Calculated properties

the reaction Zn(C2H5)* + RuOF4* → Zn(C2H5)F* + RuOF3* on Ru(0001)
functional: RPBE//rev-vdW-DF2
remark: this method puts whole depositions too far uphill
reaction energy relative to isolated adsorbed species, without coadsorbate interactions: -0.36 eV

bare Mo(110), reaction PhPO3H2 → C6H6O3P* + H* (by C-H scission; PhPO3H2 = phenylphosphonic acid), 1.12 nm² cell
functional: r2SCAN+rVV10
remark: not checked against measurements
reaction energy from the separated reactants to the adsorbed products: -4.39 eV